First-principles data

TM run on RbZnP (P63/mmc) (remark: doubtful) finished: electron effective mass = 0.17 mₑ
r2SCAN+D3(BJ) run on Hf2SSe3 (Pm) finished: electron effective mass = 0.50 mₑ
PBEsol run on Y2ScAlN4 (Pmmm) finished: electron effective mass = 0.18 mₑ
PBEsol run on CsAuClF2 (C2/m) (remark: doubtful) finished: electron effective mass = 5.77 mₑ
HSE12 run on KRhSe2 (R3m) finished: electron effective mass = 0.33 mₑ
LDA+U run on CuAlI4 (I-4) finished: electron effective mass = 0.35 mₑ
r2SCAN+D3(BJ)-ATM run on LuTaO4 (Cmcm) finished: electron effective mass = 0.53 mₑ
PBEsol run on Au2AlBSe4 (I-4) (remark: doubtful: the gap is so narrow that the bands may be inverted) finished: electron effective mass = 0.05 mₑ
rev-vdW-DF2 run on Lu2IClBr4 (P1) (remark: doubtful) finished: electron effective mass = 0.92 mₑ
PBEsol run on BaHfAs2O8 (C2/m) (remark: doubtful) finished: electron effective mass = 0.50 mₑ
PBEsol run on SrMgPCl (P3m1) finished: electron effective mass = 0.56 mₑ
PBEsol run on Tl2SnPbBr6 (R3) finished: electron effective mass = 0.56 mₑ
r2SCAN run on LiTaSe2 (P-6m2) finished: electron effective mass = 0.58 mₑ
BEEF-vdW run on SrPtSeO6 (P312) (remark: doubtful) finished: electron effective mass = 1.01 mₑ
BEEF-vdW run on K2CdGeO4 (I-4) finished: electron effective mass = 0.42 mₑ
SCAN+rVV10 run on Ga7P5As2 (R3m) finished: electron effective mass = 0.20 mₑ